DFT results

1. CaNi on amorphous SiO2: DFT (r2SCAN) (remark: a learned potential made the glass) effective work function 3.13 eV, metal work function after separation from the dielectric 2.66 eV, work per unit area to separate the interface without relaxation 2.23 J/m²
2. In0.1875Ga0.8125Sb/In0.0625Al0.9375As0.5625Sb0.4375 on GaSb(001): HSE06 + SOC barrier height for electrons going from In0.1875Ga0.8125Sb to In0.0625Al0.9375As0.5625Sb0.4375 0.228 eV, barrier height for holes going from In0.1875Ga0.8125Sb to In0.0625Al0.9375As0.5625Sb0.4375 0.631 eV, calculated band gap of In0.1875Ga0.8125Sb 0.425 eV, calculated band gap of In0.0625Al0.9375As0.5625Sb0.4375 1.28 eV
3. titanium (0001) (P6_3/mmc)/Hf5Te4 (100) (I4/m), lattice match 3: r²SCAN+rVV10 ideal work of separation (W_sep) 1.99 J/m², shortest distance across the interface 2.65 Å, contact potential difference 1.30 eV
4. germanium (110) (Fd-3m)/gadolinium titanate (110) (Fd-3m): r²SCAN+rVV10 ideal work of separation (W_sep) 0.808 J/m², shortest distance across the interface 1.90 Å, interfacial dipole 1.34 eV
5. film of cadmium telluride (111)B (F-43m) on SrSi6N8 (010) (Imm2), lattice match 2: r²SCAN+rVV10 with HSE06 band edges barrier height for holes going from CdTe to SrSi6N8 1.23 eV, barrier height for electrons going from SrSi6N8 to CdTe -1.92 eV
6. barium fluoride (111) (Fm-3m)/magnesium heptaboride (001) (Imma), lattice match 2: r²SCAN+rVV10 ideal work of separation (W_sep) 1.11 J/m², shortest distance across the interface 1.47 Å, interfacial dipole -2.11 eV
7. titanium (10-10) (P6_3/mmc)/cadmium telluride (110) (F-43m): r²SCAN+rVV10 (remark: this method failed a lab check: work of separation) ideal work of separation (W_sep) 1.98 J/m²
8. aluminum (100) (Fm-3m) deposited on lithium iodide (100) (Fm-3m): r²SCAN+rVV10 with HSE06 band edges (remark: this method failed a lab check: a barrier's change between two metals on one substrate) electron barrier height 2.81 eV, hole barrier height 2.15 eV
9. TaIr6Ga (Fm-3m), (111) surface: DFT (r2SCAN) surface formation energy 2.4 J/m²
10. titanium disilicide (111) (Fddd)/calcium stannate (001) (Pnma): r²SCAN+rVV10 (remark: this method failed a lab check: work of separation) ideal work of separation (W_sep) 2.10 J/m²
11. Ta7C3 (P-3): DFT (r2SCAN) ρ 15.06 g/cm³, cohesive energy 8.42 eV per atom, D(E_F) 0.504 per eV per atom
12. Fm-3m Cu(100) on P63mc AlN(10-10), fit 2: r²SCAN+rVV10 (remark: this method failed a lab check: work of separation) ideal work of separation (W_sep) 2.18 J/m²
13. tellurium dioxide (101)–platinum (111) interface: r²SCAN+rVV10 interface spacing 2.11 Å
14. film of RbTmO2 (10-14) (R-3m) on cesium lead bromide (010) (Pnma): r²SCAN+rVV10 with HSE06 band edges (remark: 4f levels left out) barrier height for holes going from RbTmO2 to CsPbBr3 -0.938 eV, barrier height for electrons going from CsPbBr3 to RbTmO2 2.51 eV
15. film of tungsten diselenide (0001) (P6_3/mmc) on ScAl3N4 (010) (Cm) [wurtzite (11-20)]: r²SCAN+rVV10 with HSE06 band edges barrier height for holes going from WSe2 to ScAl3N4 0.999 eV, barrier height for electrons going from ScAl3N4 to WSe2 -2.63 eV
16. argon (110) (Fm-3m)/potassium trisulfide (100) (Cmc2_1), lattice match 4: r²SCAN+rVV10 ideal work of separation (W_sep) 0.111 J/m², shortest distance across the interface 3.67 Å, interfacial dipole -0.212 eV
17. TaV2Al (Fm-3m): DFT (r2SCAN) V/N 15 A^3/atom
18. Ir on amorphous SiO2: DFT (r2SCAN) (remark: a learned potential made the glass) effective work function 4.88 eV, metal work function after separation from the dielectric 5.23 eV, work per unit area to separate the interface without relaxation 0.591 J/m²
19. Mn2Au (001) (I4/mmm)/hafnium nitride (100) (Fm-3m): r²SCAN+rVV10 ideal work of separation (W_sep) 3.72 J/m², shortest distance across the interface 2.03 Å, contact potential difference 1.65 eV
20. titanium (0001) (P6_3/mmc) deposited on silver sulfate (001) (Fddd): r²SCAN+rVV10 with HSE06 band edges (remark: this method failed a lab check: a barrier's change between two metals on one substrate) electron barrier height 0.571 eV, hole barrier height 2.59 eV
21. Ir3Zr gate on alumina: DFT (r2SCAN) (remark: a learned potential made the glass) metal work function after separation from the dielectric 3.94 eV, work per unit area to separate the interface without relaxation 2.35 J/m²
22. P63/mmc Ru(0001) on Fm-3m CdO(100): r²SCAN+rVV10 (remark: this method failed a lab check: work of separation) ideal work of separation (W_sep) 1.90 J/m²
23. Mo3B2 (100) (P4/mbm)/magnesium heptaboride (010) (Imma): r²SCAN+rVV10 (remark: this method failed a lab check: work of separation) ideal work of separation (W_sep) 3.45 J/m²
24. lithium fluoride (100) (Fm-3m)/strontium hydride chloride (001) (P4/nmm), lattice match 2: r²SCAN+rVV10 ideal work of separation (W_sep) 0.196 J/m², shortest distance across the interface 2.66 Å, interfacial dipole -0.232 eV
25. P63mc InN(11-20) on I4/m Ba2CaWO6(001): r²SCAN+rVV10 with HSE06 band edges barrier height for holes going from InN to Ba2CaWO6 1.47 eV, barrier height for electrons going from Ba2CaWO6 to InN -2.09 eV
26. yttrium monosilicide (001) (Cmcm)/magnesium oxide (100) (Fm-3m): r²SCAN+rVV10 (remark: this method failed a lab check: work of separation) ideal work of separation (W_sep) 0.659 J/m²
27. silver (100) (Fm-3m) deposited on strontium sulfide (100) (Fm-3m): r²SCAN+rVV10 with HSE06 band edges (remark: this method failed a lab check: a barrier's change between two metals on one substrate) electron barrier height 1.07 eV, hole barrier height 2.35 eV
28. tantalum carbide (100) (Fm-3m)/tungsten (100) (Im-3m): r²SCAN+rVV10 ideal work of separation (W_sep) 6.53 J/m², shortest distance across the interface 2.07 Å, contact potential difference -0.579 eV
29. TmMg (110) (Pm-3m)/zinc fluoride (110) (P4_2/mnm): r²SCAN+rVV10 shortest distance across the interface 1.94 Å, interfacial dipole -0.737 eV
30. bilayer with In2Se3-oct on top of mercuric iodide: HSE06 with r²SCAN's spin-orbit shift calculated band gap of HgI2 2.56 eV, calculated band gap of In2Se3-oct 1.50 eV
31. silver (110) (Fm-3m)/germanium dioxide (110) (P4_2/mnm), lattice match 2: r²SCAN+rVV10 (remark: this method failed a lab check: work of separation) ideal work of separation (W_sep) 1.01 J/m²
32. trivanadium silicide/zinc sulfide (001) interface: r²SCAN with HSE06 band edges (remark: this method failed a lab check: a barrier's change between two contacts on one III–V crystal; this method failed a lab check: a barrier's change between two nitrides or other such compounds on Si or Ge) electron barrier height 1.37 eV, hole barrier height 1.99 eV